Relaxed structures from a DFT study of gaseous GeMe3(dmp); name: (3-dimethylaminopropyl)trimethylgermane

They can include metastable forms and fragments. An ion may have rearranged or come apart. Learned potentials proposed many of the starting structures.

The neutral form of GeMe3(dmp) (8 C, 1 Ge, 21 H and 1 N atoms, singlet), relaxed in ωB97X-D3(BJ):
31
pbc="F F F"
Ge 0.661 1.705 -0.05
C 0.17 3.592 0.094
H 0.945 4.156 0.636
H 0.048 4.043 -0.903
H -0.78 3.706 0.64
C 2.338 1.553 -1.046
H 3.138 2.119 -0.543
H 2.661 0.504 -1.123
H 2.225 1.953 -2.066
C 0.906 0.987 1.752
H 1.434 1.718 2.384
H -0.068 0.758 2.21
H 1.498 0.061 1.734
C -0.769 0.793 -1.036
C -0.399 -0.571 -1.627
C 0.034 -1.607 -0.589
N -0.906 -1.766 0.515
C -2.201 -2.257 0.077
C -0.352 -2.62 1.55
H -1.631 0.696 -0.356
H -1.08 1.473 -1.847
H -1.241 -0.969 -2.22
H 0.433 -0.457 -2.342
H 0.218 -2.581 -1.099
H 0.999 -1.3 -0.152
H -2.67 -1.549 -0.621
H -2.868 -2.361 0.946
H -2.135 -3.247 -0.428
H -1.049 -2.679 2.4
H -0.154 -3.655 1.193
H 0.596 -2.199 1.917

The cation of GeMe3(dmp) (8 C, 1 Ge, 21 H and 1 N atoms, charge +1, doublet), relaxed in ωB97X-D3(BJ):
31
pbc="F F F"
Ge -0.59 -0.724 1
C 0.829 -2.034 0.983
H 1.739 -1.651 1.465
H 0.484 -2.899 1.571
H 1.075 -2.387 -0.027
C -2.185 -1.172 0.006
H -2.01 -1.347 -1.063
H -2.581 -2.103 0.441
H -2.955 -0.397 0.126
C -1.035 -0.112 2.778
H -1.658 0.794 2.765
H -1.628 -0.91 3.254
H -0.147 0.063 3.4
C 1.478 -0.533 -3.255
C 0.482 -0.269 -2.172
C 1.12 0.533 -1.042
N 0.22 0.901 0.105
C 1.058 1.61 1.115
C -0.867 1.815 -0.338
H 1.312 -1.345 -3.966
H 2.284 0.178 -3.459
H -0.387 0.277 -2.589
H 0.085 -1.226 -1.798
H 1.96 -0.033 -0.615
H 1.529 1.477 -1.439
H 0.424 1.981 1.928
H 1.568 2.458 0.636
H 1.809 0.919 1.52
H -1.492 1.324 -1.091
H -0.429 2.73 -0.764
H -1.49 2.081 0.527

The neutral form of GeMe2(dmp) (7 C, 1 Ge, 18 H and 1 N atoms, doublet), relaxed in ωB97X-D3(BJ):
27
pbc="F F F"
Ge 0.775 -0.191 1.292
C 1.41 -0.119 3.168
H 0.888 -0.89 3.762
H 2.492 -0.312 3.227
H 1.207 0.863 3.619
C 1.12 -2.025 0.665
H 0.59 -2.736 1.321
H 2.195 -2.255 0.71
H 0.774 -2.179 -0.365
C -1.182 0.088 1.385
C -1.917 0.018 0.046
C -1.341 0.994 -0.98
N 0.014 0.619 -1.38
C 0.022 -0.414 -2.403
C 0.822 1.759 -1.782
H -1.569 -0.68 2.079
H -1.366 1.062 1.868
H -1.871 -1.009 -0.357
H -2.99 0.242 0.179
H -1.294 1.995 -0.521
H -2.008 1.081 -1.864
H -0.592 -1.269 -2.088
H -0.373 -0.046 -3.374
H 1.05 -0.775 -2.561
H 0.418 2.274 -2.68
H 1.846 1.423 -2.009
H 0.88 2.483 -0.956

The cation of GeMe2(dmp) (7 C, 1 Ge, 18 H and 1 N atoms, charge +1, singlet), relaxed in ωB97X-D3(BJ):
27
pbc="F F F"
Ge 0.296 -0.53 0.938
C 1.349 0.632 2.063
H 1.382 0.186 3.07
H 2.383 0.726 1.703
H 0.9 1.631 2.155
C 1.128 -2.228 0.566
H 1.283 -2.745 1.526
H 2.114 -2.097 0.097
H 0.503 -2.871 -0.069
C -1.625 -0.448 1.236
C -2.227 0.209 -0.022
C -1.207 1.151 -0.655
N 0.105 0.439 -0.826
C 0.029 -0.541 -1.943
C 1.202 1.402 -1.094
H -2.058 -1.438 1.433
H -1.806 0.171 2.128
H -2.537 -0.557 -0.748
H -3.135 0.782 0.217
H -1.015 2.006 0.012
H -1.529 1.546 -1.631
H -0.741 -1.293 -1.736
H -0.219 -0.014 -2.877
H 0.998 -1.042 -2.053
H 1.015 1.921 -2.047
H 2.156 0.862 -1.157
H 1.255 2.139 -0.284

The anion of GeMe2(dmp) (7 C, 1 Ge, 18 H and 1 N atoms, charge -1, singlet), relaxed in ωB97X-D3(BJ):
27
pbc="F F F"
Ge 1.714 0.15 1.798
C 0.153 -0.925 2.563
H 0.153 -1.964 2.182
H 0.242 -0.966 3.664
H -0.826 -0.473 2.328
C 3.138 -1.185 2.379
H 2.885 -2.214 2.058
H 3.244 -1.186 3.479
H 4.123 -0.923 1.95
C 1.617 -0.541 -0.128
C 0.8 0.317 -1.101
C -0.645 0.466 -0.639
N -1.499 1.265 -1.527
C -1.798 0.581 -2.77
C -2.725 1.648 -0.855
H 2.661 -0.6 -0.487
H 1.23 -1.58 -0.121
H 1.238 1.329 -1.162
H 0.828 -0.102 -2.126
H -0.629 0.965 0.343
H -1.095 -0.54 -0.473
H -0.87 0.334 -3.306
H -2.364 -0.367 -2.61
H -2.404 1.233 -3.422
H -3.35 0.771 -0.565
H -3.333 2.294 -1.512
H -2.489 2.211 0.061
